First-principles data

Calculations on the gas-phase dissociation Ir(MeCp)(cod)⁻ → Ir(cod) + MeCp⁻ (cod: 1,5-cyclooctadiene) with ωB97M-V//ωB97X-D3(BJ) (remark: not checked against measurements; the ion is at best metastable) yield a ΔE of dissociation at 0 K of 2.67 eV.

With ωB97M-V//ωB97X-D3(BJ), we obtain for the gas-phase dissociation PCl2(SMe)⁻ → PCl2 + SMe⁻ (remark: not checked against measurements) a ΔE of dissociation at 0 K of 1.99 eV.

With ωB97M-V//ωB97X-D3(BJ), we obtain for the gas-phase dissociation CCl3I⁻ → CCl2I + Cl⁻ (remark: not checked against measurements) a ΔE of dissociation at 0 K of 1.04 eV.

Calculations on the gas-phase dissociation ZrCl3(NEt2)⁺ → ZrCl3 + NEt2⁺ (rearranged) with ωB97M-V//ωB97X-D3(BJ) (remark: not checked against measurements) yield a ΔE of dissociation at 0 K of 0.59 eV.

With ωB97M-V//ωB97X-D3(BJ), we obtain for the gas-phase dissociation NEtMe⁻ → MeN=CH2 + CH3⁻ (parent molecule: ethylmethylaminyl radical) (remark: not checked against measurements) a ΔE of dissociation at 0 K of 1.55 eV.

With ωB97M-V//ωB97X-D3(BJ), we obtain for the gas-phase dissociation SiF2(NHMe)⁺ → SiF2⁺ + NHMe (remark: not checked against measurements) a ΔE of dissociation at 0 K of 5.71 eV.

With ωB97M-V//ωB97X-D3(BJ), we obtain for the gas-phase dissociation POBr⁺ → PO + Br⁺ (remark: not checked against measurements) a ΔE of dissociation at 0 K of 4.08 eV.

With ωB97M-V//ωB97X-D3(BJ), we obtain for the gas-phase reaction AsF$_4$⁻ → AsF$_3$⁻ + F (remark: not checked against measurements) a ΔE of dissociation at 0 K of 5.21 eV.

With ωB97M-V//ωB97X-D3(BJ), we obtain for the fragmentation of gaseous WO$_2$I$_2$⁺ to WOI$_2$⁺ and a neutral O atom (remark: not checked against measurements) a ΔE of dissociation at 0 K of 5.01 eV.

Calculations on the gas-phase dissociation TiF4(SMe2)⁻ → TiF4⁻ + Me2S with ωB97M-V//ωB97X-D3(BJ) (remark: not checked against measurements) yield a ΔE of dissociation at 0 K of 0.27 eV.

With ωB97M-V//ωB97X-D3(BJ), we obtain for the gas-phase dissociation Ta(NtBu)⁻ → Ta⁻ + NtBu (remark: not checked against measurements; an atom's spin-orbit lowering may be too small) a ΔE of dissociation at 0 K of 6.14 eV.

Calculations on the gas-phase dissociation YCl2(NEtMe)⁺ (rearranged) → YCl(NEtMe) + Cl⁺ with ωB97M-V//ωB97X-D3(BJ) (remark: not checked against measurements) yield a ΔE of dissociation at 0 K of 10.71 eV.

With ωB97M-V//ωB97X-D3(BJ), we obtain for the gas-phase dissociation NiCl2(py)⁺ → NiCl(py) + Cl⁺ (py: pyridine) (remark: not checked against measurements; a ground state's spin is unsure; spin-contaminated; an electronic state is unsure) a ΔE of dissociation at 0 K of 6.81 eV.

Calculations on the gas-phase dissociation ZnMe(CF3)⁺ → Zn(CF3)⁺ + CH3 with ωB97M-V//ωB97X-D3(BJ) (remark: not checked against measurements) yield a ΔE of dissociation at 0 K of 1.62 eV.

With ωB97M-V//ωB97X-D3(BJ), we obtain for the dissociation of gaseous AlCl(SH)⁻ into AlCl⁻ and SH (remark: not checked against measurements) a ΔE of dissociation at 0 K of 4.06 eV.

With ωB97M-V//ωB97X-D3(BJ), we obtain for the gas-phase fragmentation of PtCl₃⁺ to Cl⁺ and neutral PtCl₂ (remark: not checked against measurements) a ΔE of dissociation at 0 K of 4.72 eV.

With ωB97M-V//ωB97X-D3(BJ), we obtain for the gas-phase dissociation BMe2I⁻ → BMe2⁻ + I (remark: not checked against measurements; the ion is at best metastable) a ΔE of dissociation at 0 K of 3.58 eV.

Calculations on the gas-phase dissociation Si(OH)3⁻ → Si(OH)2 + OH⁻ with ωB97M-V//ωB97X-D3(BJ) (remark: not checked against measurements) yield a ΔE of dissociation at 0 K of 2.95 eV.

With ωB97M-V//ωB97X-D3(BJ), we obtain for the gas-phase dissociation Si(NMe2)⁻ → Si + NMe2⁻ (remark: not checked against measurements; a ground state's spin is unsure) a ΔE of dissociation at 0 K of 3.52 eV.

Calculations on the gas-phase dissociation YCl2(SMe)⁺ → YCl2 + SMe⁺ with ωB97M-V//ωB97X-D3(BJ) (remark: not checked against measurements) yield a ΔE of dissociation at 0 K of 4.32 eV.

Calculations on the fragmentation of gaseous CHF$_3$⁺ to CF$_3$⁺ and a neutral H atom with ωB97M-V//ωB97X-D3(BJ) (remark: not checked against measurements) yield a ΔE of dissociation at 0 K of -0.02 eV.

With ωB97M-V//ωB97X-D3(BJ), we obtain for the gas-phase dissociation LaEtCl2⁻ → LaCl2 + C2H5⁻ (remark: not checked against measurements) a ΔE of dissociation at 0 K of 3.93 eV.

With ωB97M-V//ωB97X-D3(BJ), we obtain for the gas-phase dissociation GeH(CF3)⁺ → Ge(CF3) + H⁺ (remark: not checked against measurements) a ΔE of dissociation at 0 K of 6.94 eV.

Calculations on the gas-phase dissociation CoCl2(PMe3)⁺ → CoCl2 + PMe3⁺ with ωB97M-V//ωB97X-D3(BJ) (remark: not checked against measurements) yield a ΔE of dissociation at 0 K of 0.89 eV.